Task: estimate the r²SCAN result for the (101) surface of EuRu2As2 [I4/mmm] (3.9 Å film).
Answer: density of states within about 0.2 eV of the Fermi energy 0.977 states/eV per atom, spin polarisation in the vicinity of the Fermi level 48.47 % and maximum site-projected spin moment 6.494 Bohr magnetons

Q: What does PBEsol give for Fe3Co2Pt4Ni [Pmm2]?
A: The density of states within about 0.4 eV of the Fermi energy is 0.964 states/eV per atom, the spin polarisation in the vicinity of the Fermi level is -44.95 % and the maximum site-projected spin moment is 2.894 Bohr magnetons.

Task: estimate the HSE06 result for a (101)-oriented surface of Sc2Pt2In [P4/mbm] (12.1 Å film).
Answer: theoretical band-gap energy 0.00 eV

Task: estimate the r²SCAN+D3(BJ)-ATM result for SrCd2 [Imma].
Answer: density of states within about 0.2 eV of the Fermi energy 0.625 states/eV per atom

Q: What does PBEsol give for Hg_Zn (next to 8 Zn) in YScZn6 [P4/mmm] (1 in 24)?
A: The substitution energy is 0.09 eV.

Task: estimate the r²SCAN result for Sn_Sb (site 4 of 4) in In5GaAs2Sb4 [Pm] (1 in 8).
Answer: length of lattice vector a 7.094 Å, unit cell dimension b 4.083 Å, c-axis lattice parameter 10.68 Å, average nearest-neighbor distance at the 6-coordinate dopant site 3.082 Å and relative change in volume per atom 0.206 %

Q: What does r²SCAN+D3(BJ) give for the (010) surface of Hg3STe2 [Cmc21] (11.5 Å film)?
A: The CBM depth below vacuum is 4.57 eV.

Task: estimate the r²SCAN0 result for In2Al2N3P [Pm] (under -2.4% of biaxial strain in the (001) plane (on the ordered crystal's own axes)) (remark: doubtful: the k-points may have missed a band edge, or a crossing of bands).
Answer: theoretical largest energy gap near the Fermi level 0.713 eV and theoretical energy gap between occupied and unoccupied states 0.713 eV